crystal & space group & system & method & remark & highest zone-center phonon frequency [cm-1] \\
\hline
Cu2ZnSnS2Te2 & Fmm2 & at 8 GPa & PBEsol & without LO-TO splitting & 342 \\
Nb5Mn & Cmmm, orthorhombic & - & PET-OMat-S (machine-learned potential) & without LO-TO splitting & 245 \\
Sr2AuSb & P4/mmm, tetragonal & - & PET-OMAD-S (machine-learned potential) & without LO-TO splitting & 151 \\
magnesium boron nitride (Mg3BN3) & P63/mmc, hexagonal & +1.5% biaxial strain parallel to (0001), zero out-of-plane strain & HSE06 & without LO-TO splitting & 1855 \\
Na2NiZnO4 & P2/m, monoclinic & under uniaxial strain of -2.4% in the [100] direction & HSE06 & without LO-TO splitting & 596 \\
AgHg2BTe4 & I-4 & - & PBEsol & without LO-TO splitting & 497 \\
In3Al2P2Bi3 & R3m, rhombohedral & - & r2SCAN & without LO-TO splitting & 311 \\
BaSr3Te4 & P4/mmm & - & rev-vdW-DF2 & without LO-TO splitting & 135 \\